Computed values

formula	space group	system	functional	remark	result
ScFe2Al4	I4/mmm	-	HISS	-	density of states N(E) averaged over approximately E$_F$ ± 0.4 eV 0.330 states/eV per atom; spin polarization ratio near the Fermi energy -22.35 %; max. atomic spin moment m$_s$ 2.833 μB
In5AlP5As	Cm	Se substituting for P (site 1 of 5), 1 in 15	optB88-vdW	-	calculated width of the largest electronic gap close to E$_F$ 0.626 eV; calculated HOMO-LUMO gap 0.000 eV
MnRuNiAl	F-43m	(110) surface, 8.2 Å film	r²SCAN	-	surface energy γ 2.3 J/m²
Al1 Cr2 Fe4 Ga1	P$\bar{4}$m2, No. 115	-	TPSS	doubtful: it includes the strain energy of another functional's geometry	mixing energy relative to CrFe$_2$Al and CrFe$_2$Ga in the F$\bar{4}$3m structure 42.27 meV atom⁻¹